P42/mbc PdSe(001) on P4/nmm CaHI(001), fit 2 / r2SCAN+rVV10 / separation work: 0.213 J/m^2 / smallest cross-interface atomic separation: 2.76 angstrom / interfacial dipole energy: 0.931 eV
cubic hafnium nitride (100) deposited on hexagonal Nb<sub>2</sub>AlC(0001) / r2SCAN+rVV10 / separation work: 3.05 J/m^2 / smallest cross-interface atomic separation: 2.76 angstrom / Φ(HfN) − Φ(Nb<sub>2</sub>AlC): -2.62 eV
cubic palladium diantimonide (100) deposited on rhombohedral NaInSe<sub>2</sub>(10-14) / r2SCAN+rVV10 (remark: this method failed a lab check: work of separation) / separation work: 0.414 J/m^2
cubic zirconium nitride (100) deposited on hexagonal LaZn<sub>5</sub>(11-21) / r2SCAN+rVV10 / separation work: 1.61 J/m^2 / smallest cross-interface atomic separation: 2.10 angstrom / Φ(ZrN) − Φ(LaZn<sub>5</sub>): -1.74 eV